With DFT-HSE06, we obtain for Be_i migration in zircon (ZrSiO4) (path: the lowest for long-range travel along one line, charge +2) (remark: not checked against measurements) a lowest eigenvalue of the saddle-point elastic dipole tensor relative to the orientation-averaged ground state (positive for lattice expansion) of -3.1 eV, an intermediate principal value of the saddle-point elastic dipole tensor relative to the orientation-averaged ground state (positive = expansive) of 1.0 eV and a largest principal value of the saddle-point elastic dipole tensor relative to the orientationally averaged ground-state dipole tensor (positive for lattice expansion) of 4.0 eV.

Calculations on diffusion of Si-site Te via Si vacancies in 3C-silicon carbide (F-43m) (path: the lowest for long-range travel, charge 0) with DFT-r2SCAN (remark: depends on the cell's size; not checked against measurements) yield a lowest eigenvalue of the saddle-point elastic dipole tensor relative to the orientation-averaged ground state (positive for lattice expansion) of 3.0 eV, an intermediate principal value of the saddle-point elastic dipole tensor relative to the orientation-averaged ground state (positive = expansive) of 17.5 eV and a largest principal value of the saddle-point elastic dipole tensor relative to the orientationally averaged ground-state dipole tensor (positive for lattice expansion) of 29.1 eV.